Simulation summary

Compound & Symmetry & Theory & Formation energy per atom [eV per atom] \\
\hline
YPd$_{3}$Bi$_{3}$ & C2/m, no. 12 & r2SCAN+rVV10 & -0.44 \\
Nb3S4 & Pmma & r²SCAN & -1.25 \\
CsLaGe & Pnma, no. 62 & r²SCAN & -0.44 \\
Ni$_{2}$MoO$_{5}$ & P$\bar{1}$, no. 2 & r2SCAN+U & -1.59 \\
CuSiO & C2, no. 5 & r²SCAN & -1.46 \\
Ag$_{4}$RuO$_{5}$ & P$\bar{1}$, no. 2 & r²SCAN & -0.44 \\
Li$_{2}$FeP$_{4}$O$_{12}$ & Pc, no. 7 & HSE & -2.29 \\
ZrMoO$_{5}$ & P$\bar{1}$, no. 2 & r2SCAN+rVV10 & -2.77 \\
Cu$_{3}$AlAs$_{2}$ & Cm, no. 8 & r2SCAN+rVV10 & -0.17 \\
Bi$_{2}$NiS$_{5}$ & R$\bar{3}$m, no. 166 & r2SCAN+rVV10 & -0.19 \\
TiCF7 & P21 & r2SCAN+U+rVV10 & -2.80 \\
MoAsO4 & Cc & r2SCAN+U & -1.66 \\
NiCr2S4 & C2/m & r²SCAN & -0.89 \\
NaCaY$_{2}$Mn$_{2}$Zr$_{2}$O$_{12}$ & P1, no. 1 & r²SCAN & -3.12 \\
Ti$_{3}$Ta$_{3}$Mn$_{6}$Ge$_{5}$Si & Amm2, no. 38 & r²SCAN & -0.49 \\
SnGeO & R$\bar{3}$m, no. 166 & r2SCAN+rVV10 & -0.62 \\
Fe$_{2}$IrPt$_{2}$ & I4/mmm, no. 139 & r²SCAN & -0.25 \\
Mg$_{2}$MnRuN$_{4}$ & P2$_{1}$/m, no. 11 & r²SCAN & -0.58 \\
AuSnF3 & P-1 & r2SCAN+rVV10 & -2.04 \\
Mn$_{2}$WAl & Fm$\bar{3}$m, no. 225 & r²SCAN & -0.08 \\
Sr$_{2}$YPSe$_{6}$ & P$\bar{1}$, no. 2 & r²SCAN & -1.41 \\
GaP$_{3}$N$_{6}$ & P2$_{1}$/c, no. 14 & r2SCAN+rVV10 & -0.45 \\
La$_{3}$Zr$_{5}$Ta$_{2}$ & Pmc2$_{1}$, no. 26 & r²SCAN & 0.07 \\
CoFeGe₂ & P2₁, No. 4 & r²SCAN & 0.04 \\